Within r2SCAN, NaCl in Fm-3m, No. 225 (tensile loading in the [110] direction, uniaxial stress state) (remark: not checked against measurements; approximate; only a few wavevectors were tested) is found to have a true stress at the onset of the first instability (soft phonon mode) of 5.22 GPa and a nominal tensile strain at the onset of instability of 21.0 %.
Within r²SCAN+rVV10, a short-circuited W(110)/Hf0.5Zr0.5O2(001)/W(110) capacitor with a polar Pca2_1 film (8 cation planes thick, ordered alloy, bcc W strained to fit the film, abrupt single-domain model, polarization counted from cubic fluorite, with Pt in place of the metal of the electrode's first plane at its top interface, polarized toward the top interface, at the interface that the polarization points toward) (remark: not checked against measurements; an electrode reconstructed; the film reconstructed here) is found to have a 2D density of O(film)···Pt(electrode) close contacts of 5.0 per nm², a shortest O(film)–Pt(electrode) distance of 2.20 Å, a mean interfacial bond length between film O and electrode Pt of 2.25 Å, a 2D density of Hf(film)···Pt(electrode) close contacts of 12.6 per nm², a shortest Hf(film)–Pt(electrode) distance of 2.71 Å and a mean interfacial bond length between film Hf and electrode Pt of 3.23 Å.
Within r2SCAN, the Sc_Ga defect in ordered Ga0.75Al0.25P in P-43m, No. 215 (atomically ordered alloy) is found to have a nearest-neighbour Sc–P distance, charge state 0 of 2.53 Å and a displacement of Sc from the lattice site in charge state 0 of 0.02 Å.
An H atom (of a hydroxyl; nearest O at 0.972 and 2.21 Å; its O has Ga at 2.01 Å (which has 5 O), In at 2.18 Å (6 O), In at 2.38 Å (6 O)) at interstitial H (charge +1; as a hydroxyl; nearest metals Ga at 2.5 Å, In at 2.6 Å, In at 2.8 Å, In at 2.8 Å and In at 3.1 Å) in amorphous In-Ga-Zn oxide (In:Ga:Zn = 2:3:1) was studied in HSE06 on r²SCAN geometries (remark: such values missed their lab check, which had only other elements; a learned potential made the glass), where its ²H quadrupolar coupling constant (C_Q) equals 0.277 MHz and its quadrupole asymmetry parameter η equals 0.09.